Simulation summary

Ni5Cr (space group C2/m, No. 12)
functional: r2SCAN+rVV10
remark: the magnetic order is undecided
net moment: 0.00 μB per atom

IrCuGa2 (space group Cmme)
functional: r2SCAN
net moment: 0.00 μB per atom

Be7MgAg16Ge8S32 (space group I-4, No. 82)
functional: r2SCANh
net moment: 0.00 μB per atom

Cd2HgTe2S (space group Imm2, No. 44)
functional: r2SCAN+rVV10
net moment: 0.00 μB per atom